{"formula": "Cr4VTe8", "sg": "P-3m1", "case": "Cd on the Cr site (Cd_Cr) (8-fold site), 1 in 8", "xc": "PET-OMat-S (machine-learned potential)", "substitution energy [eV]": 0.32}
{"formula": "GeTe", "case": "As on the Te site (AsTe) (2-fold site) in a sheet, 1 in 16", "xc": "r²SCAN", "work function Φ [eV]": 4.68}
{"formula": "CaMg5Cu2", "sg": "Immm", "case": "(100) surface, 10.2 Å film", "xc": "r²SCAN", "mean nearest-neighbour (NN) spacing [angstrom]": 2.715, "film thickness (nucleus to nucleus) [angstrom]": 8.517, "closest atom–atom distance [angstrom]": 2.649}
{"formula": "As2SO", "sg": "P-1", "xc": "HSE06+D3(BJ)", "remark": "doubtful", "calculated energy gap [eV]": 0.49}